1. Mg_W substitutional defect at the (112) symmetric [1-10]-tilt grain boundary in C11b WSi2, one solute atom per 0.82 nm²: RPBE (remark: not checked against measurements) Rice-Wang change in the work of separation per solute atom (negative if embrittling) (solute at its most stable site on either fracture surface) -1.37 eV
2. Mg at the Rh(111)/bilayer graphene coincidence interface, one solute atom per 0.81 nm², matched at 13:16 surface cells, rotated by 13.9°, graphene strained by -1.6% and -1.6%: r2SCAN+rVV10 (remark: the same calculation in r2SCAN missed its lab check; an idealized interface, with no sites tried inside the graphene; the host has moments that may be an artifact) Rice-Wang change in the work of separation per solute atom (negative if embrittling) (solute on the graphene fracture surface) 3.01 eV, change in the work of separation per area (solute on the graphene fracture surface) 0.60 J/m²
3. Cl substituting for Si at the coincidence interface of C54 TiSi2(001) with N-terminated TiN(111), one solute atom per 1.38 nm², matched at 7:19 surface cells, rotated by 4.2°, TiN strained by -3.1% and -3.6%, with a the shortest axis and c the longest: r2SCAN (remark: this method missed its lab check; an idealized interface, with no sites tried inside the TiN; may depend strongly on the coverage; the host has moments that may be an artifact; the conductor would break within itself first; the fracture surfaces are metastable) Rice-Wang change in the work of separation per solute atom (negative if embrittling) (solute on the TiSi2 fracture surface) -2.43 eV, change in the work of separation per area (solute on the TiSi2 fracture surface) -0.28 J/m²
4. Pd at the Σ11 (332)[1-10] symmetric tilt grain boundary in fcc Cu, one solute atom per 1.20 nm²: RPBE (remark: only its sign in r2SCAN was checked against measurements) Rice-Wang change in the work of separation per solute atom (negative if embrittling) (solute left where the cleavage finds it) 0.10 eV
5. sigma-5 (310)[001] symmetric tilt grain boundary in fcc Ir with Ge impurity, one solute atom per 0.94 nm²: PBEsol (remark: only its sign in r2SCAN was checked against measurements) Rice-Wang change in the work of separation per solute atom (negative if embrittling) (solute left where the cleavage finds it) -0.48 eV
6. Au segregated at the Σ5 (210)[001] symmetric tilt grain boundary in bcc Mo, one solute atom per 0.89 nm²: RPBE (remark: only its sign in r2SCAN was checked against measurements) Rice-Wang change in the work of separation per solute atom (negative if embrittling) (solute at its most stable site on either fracture surface) -1.36 eV
7. Zn at the Cu(111)/C-terminated 3C-SiC(-1-1-1) coincidence interface, one solute atom per 0.72 nm², matched at 13:9 surface cells, rotated by 13.9°, SiC strained by -1.4% and -1.4%: r2SCAN (remark: this method missed its lab check; an idealized interface, with no sites tried inside the SiC; includes a transfer of charge that parted faces wouldn't have) Rice-Wang change in the work of separation per solute atom (negative if embrittling) (solute on the SiC fracture surface) -0.37 eV, change in the work of separation per area (solute on the SiC fracture surface) -0.08 J/m²
8. H-doped Σ9 (221)[1-10] symmetric tilt grain boundary in bcc W, one solute atom per 0.90 nm²: PBEsol (remark: only its sign in r2SCAN was checked against measurements) Rice-Wang change in the work of separation per solute atom (negative if embrittling) (solute at its most stable site on either fracture surface) -0.88 eV
9. Mg at the coincidence interface of Ru(0001) with Si-terminated 3C-SiC(111), one solute atom per 0.76 nm², matched at 4:3 surface cells, rotated by 30°, SiC strained by 1.4% and 1.4%: r2SCAN (remark: this method missed its lab check; an idealized interface, with no sites tried inside the SiC) Rice-Wang change in the work of separation per solute atom (negative if embrittling) (solute on the Ru fracture surface) -0.54 eV, change in the work of separation per area (solute on the Ru fracture surface) -0.11 J/m²
10. Sb_Si substitutional defect at the (103) symmetric [010]-tilt grain boundary in C11b MoSi2, one solute atom per 0.99 nm²: PBEsol (remark: not checked against measurements) Rice-Wang change in the work of separation per solute atom (negative if embrittling) (solute left where the cleavage finds it) -2.10 eV
11. Mg substituting for Co at the coincidence interface of Si-terminated CoSi2(111) with Ta-terminated WC-type TaN(0001), one solute atom per 0.86 nm², matched at 7:12 surface cells, rotated by 10.9°, TaN strained by -2.2% and -2.2%: RPBE (remark: the same calculation in r2SCAN missed its lab check; an idealized interface, with no sites tried inside the TaN; the conductor would break within itself first) Rice-Wang change in the work of separation per solute atom (negative if embrittling) (solute on the CoSi2 fracture surface) -0.97 eV
12. Mo substituting for Ti at the coherent interface of C54 TiSi2(001) with O-terminated α-quartz SiO2(0001), one solute atom per 0.59 nm², matched at 1:1 surface cells, rotated by 0.1°, SiO2 strained by -2.9% and -3.4%, with a the shortest axis and c the longest: r2SCAN (remark: this method missed its lab check; an idealized interface, with no sites tried inside the SiO2; the host has moments that may be an artifact; the conductor would break within itself first; the fracture surfaces are metastable; the bare oxygen-rich face may have a lower form) Rice-Wang change in the work of separation per solute atom (negative if embrittling) (solute on the TiSi2 fracture surface) -0.14 eV, change in the work of separation per area (solute on the TiSi2 fracture surface) -0.04 J/m²
13. Mn substituting for Mo at the coincidence interface of tetragonal MoSi2(110) with β-Si3N4(0001), one solute atom per 0.53 nm², matched at 3:1 surface cells, rotated by 29.9°, Si3N4 strained by 3.1% and 2.8%: r2SCAN (remark: this method missed its lab check; an idealized interface, with no sites tried inside the Si3N4; the fracture surfaces are metastable; includes a transfer of charge that parted faces wouldn't have) Rice-Wang change in the work of separation per solute atom (negative if embrittling) (solute on the Si3N4 fracture surface) 1.06 eV, change in the work of separation per area (solute on the Si3N4 fracture surface) 0.32 J/m²
14. Nb at the (11-21)[1-100] symmetric tilt grain boundary in hcp Ru, one solute atom per 0.84 nm²: PBEsol (remark: only its sign in r2SCAN was checked against measurements) Rice-Wang change in the work of separation per solute atom (negative if embrittling) (solute at its most stable site on either fracture surface) -0.48 eV
15. Cu substituting for Mo at the coincidence interface of tetragonal MoSi2(110) with O-terminated α-quartz SiO2(0001), one solute atom per 1.59 nm², matched at 9:7 surface cells, rotated by 19°, SiO2 strained by 4.4% and 4%: RPBE (remark: the same calculation in r2SCAN missed its lab check; an idealized interface, with no sites tried inside the SiO2; the partner has distorted; the conductor would break within itself first; the fracture surfaces are metastable; the bare oxygen-rich face may have a lower form) Rice-Wang change in the work of separation per solute atom (negative if embrittling) (solute on the MoSi2 fracture surface) -0.61 eV
16. Ti substituting for Si at the Σ5 (210)[001] symmetric tilt grain boundary in fluorite NiSi2, one solute atom per 1.30 nm²: PBEsol (remark: not checked against measurements; the fracture surfaces are metastable; the cut leaves faces that lie above the crystal's plain ones) Rice-Wang change in the work of separation per solute atom (negative if embrittling) (solute at its most stable site on either fracture surface) 0.26 eV
17. Ag at the coincidence interface of Rh(111) with Al-terminated α-Al2O3(0001), one solute atom per 0.75 nm², matched at 3:1 surface cells, rotated by 30°, Al2O3 strained by -2.2% and -2.2%: PBEsol (remark: the same calculation in r2SCAN missed its lab check; an idealized interface, with no sites tried inside the Al2O3; the cell's two interfaces act on each other across the thin layer) Rice-Wang change in the work of separation per solute atom (negative if embrittling) (solute on the Rh fracture surface) -0.67 eV
18. Ru-for-Si substitution at the (113) twin interface in TiSi2 with the C54 structure, one solute atom per 0.72 nm², with a the shortest axis and c the longest: RPBE (remark: not checked against measurements; the fracture surfaces are metastable) Rice-Wang change in the work of separation per solute atom (negative if embrittling) (solute at its most stable site on either fracture surface) 0.34 eV
19. Ru replacing Sc at the coincidence interface between Al3Sc(111) and Ti(0001), one solute atom per 0.87 nm², matched at 1:4 surface cells, rotated by 0°, Ti strained by -1.6% and -1.6%: r2SCAN (remark: this method missed its lab check; an idealized interface, with no sites tried inside the Ti; the conductor would break within itself first) Rice-Wang change in the work of separation per solute atom (negative if embrittling) (solute on the Ti fracture surface) 2.63 eV, change in the work of separation per area (solute on the Ti fracture surface) 0.49 J/m²
20. Cl at the coincidence interface of Ru(0001) with bcc Ta(110), one solute atom per 0.76 nm², matched at 6:5 surface cells, rotated by 19.5°, Ta strained by 0.2% and -1.8%: PBEsol (remark: the same calculation in r2SCAN missed its lab check; an idealized interface, with no sites tried inside the Ta; the conductor would break within itself first) Rice-Wang change in the work of separation per solute atom (negative if embrittling) (solute on the Ta fracture surface) -5.31 eV
21. N at the coincidence interface of Cu(111) with Ti(0001), one solute atom per 0.66 nm², matched at 4:3 surface cells, rotated by 30°, Ti strained by -0.6% and -0.6%: PBEsol (remark: the same calculation in r2SCAN missed its lab check; an idealized interface, with no sites tried inside the Ti; a lower, rearranged form isn't counted; the conductor would break within itself first) Rice-Wang change in the work of separation per solute atom (negative if embrittling) (solute on the Ti fracture surface) -1.08 eV
22. interstitial F at the coincidence interface of tetragonal MoSi2(110) with TiN(001), one solute atom per 1.06 nm², matched at 6:12 surface cells, rotated by 1.7°, TiN strained by 2.7% and -3.8%: PBEsol (remark: the same calculation in r2SCAN missed its lab check; an idealized interface, with no sites tried inside the TiN) Rice-Wang change in the work of separation per solute atom (negative if embrittling) (solute on the MoSi2 fracture surface) -2.35 eV
23. Ru segregant at the N-terminated Mo(110)/TiN(111) coincidence interface, one solute atom per 0.98 nm², matched at 14:13 surface cells, rotated by 0.8°, TiN strained by 0.2% and -2.7%: PBEsol (remark: the same calculation in r2SCAN missed its lab check; an idealized interface, with no sites tried inside the TiN; the fracture surfaces are metastable) Rice-Wang change in the work of separation per solute atom (negative if embrittling) (solute on the TiN fracture surface) 0.09 eV
24. iridium at the coincidence-lattice interface of copper (111) with the nitrogen-terminated (111) face of TiN, one solute atom per 0.66 nm², matched at 4:3 surface cells, rotated by 30°, TiN strained by -2.4% and -2.4%: r2SCAN (remark: this method missed its lab check; an idealized interface, with no sites tried inside the TiN) Rice-Wang change in the work of separation per solute atom (negative if embrittling) (solute on the Cu fracture surface) 0.14 eV, change in the work of separation per area (solute on the Cu fracture surface) 0.03 J/m²
25. Cu occupying the Co site at the Σ9 (221)[1-10] symmetric tilt grain boundary of fluorite-type CoSi2, one solute atom per 1.27 nm²: RPBE (remark: not checked against measurements) Rice-Wang change in the work of separation per solute atom (negative if embrittling) (solute at its most stable site on either fracture surface) -0.67 eV
26. W replacing Si at the Si-terminated 3C-SiC(111)/C54 TiSi2(001) coincidence interface, one solute atom per 0.59 nm², matched at 3:7 surface cells, rotated by 10.7°, SiC strained by 1.6% and 1%, with a the shortest axis and c the longest: r2SCAN (remark: this method missed its lab check; an idealized interface, with no sites tried inside the SiC; includes a transfer of charge that parted faces wouldn't have) Rice-Wang change in the work of separation per solute atom (negative if embrittling) (solute on the SiC fracture surface) 3.62 eV, change in the work of separation per area (solute on the SiC fracture surface) 0.98 J/m²
27. theta-phase CuAl2, (112)[1-10] symmetric tilt GB, Ru on Cu site, one solute atom per 0.83 nm²: r2SCAN (remark: not checked against measurements; the fracture surfaces are metastable) Rice-Wang change in the work of separation per solute atom (negative if embrittling) (solute left where the cleavage finds it) 1.16 eV, change in the work of separation per area (solute left where the cleavage finds it) 0.22 J/m², free-surface segregation energy from a substitutional site in bulk CuAl2 (negative if bound) (solute left where the cleavage finds it) 0.26 eV
28. Mn substituting for Sc at the coincidence interface of Al3Sc(111) with Si-terminated 3C-SiC(111), one solute atom per 1.16 nm², matched at 4:13 surface cells, rotated by 13.9°, SiC strained by 4.1% and 4.1%: PBEsol (remark: the same calculation in r2SCAN missed its lab check; an idealized interface, with no sites tried inside the SiC; the conductor would break within itself first; includes a transfer of charge that parted faces wouldn't have) Rice-Wang change in the work of separation per solute atom (negative if embrittling) (solute on the SiC fracture surface) 2.37 eV
29. ruthenium at the coincidence-lattice interface between the (111) face of Cu and the (110) face of W, one solute atom per 1.11 nm², matched at 10:8 surface cells, rotated by 5.3°, W strained by -0.3% and -2.3%: RPBE (remark: the same calculation in r2SCAN missed its lab check; an idealized interface, with no sites tried inside the W; the conductor would break within itself first) Rice-Wang change in the work of separation per solute atom (negative if embrittling) (solute on the Cu fracture surface) 1.13 eV
30. tantalum at the coincidence-lattice interface of rhodium (111) with the nitrogen-terminated (111) face of TiN, one solute atom per 1.00 nm², matched at 16:13 surface cells, rotated by 13.9°, TiN strained by -0.4% and -0.4%: r2SCAN (remark: this method missed its lab check; an idealized interface, with no sites tried inside the TiN; the host has moments that may be an artifact) Rice-Wang change in the work of separation per solute atom (negative if embrittling) (solute on the TiN fracture surface) 1.02 eV, change in the work of separation per area (solute on the TiN fracture surface) 0.16 J/m²
31. Cu replacing Ru at the coincidence interface between RuAl(110) and Ti(0001), one solute atom per 1.26 nm², matched at 10:18 surface cells, rotated by 5.3°, Ti strained by -2.2% and -4.2%: PBEsol (remark: the same calculation in r2SCAN missed its lab check; an idealized interface, with no sites tried inside the Ti; the conductor would break within itself first) Rice-Wang change in the work of separation per solute atom (negative if embrittling) (solute on the RuAl fracture surface) -0.68 eV
32. Ti-for-Al substitution at the CSL interface of RuAl(110) and TiN(111) (N-terminated), one solute atom per 1.64 nm², matched at 13:21 surface cells, rotated by 11.3°, TiN strained by 1.7% and -1.2%: RPBE (remark: the same calculation in r2SCAN missed its lab check; an idealized interface, with no sites tried inside the TiN) Rice-Wang change in the work of separation per solute atom (negative if embrittling) (solute on the TiN fracture surface) 0.60 eV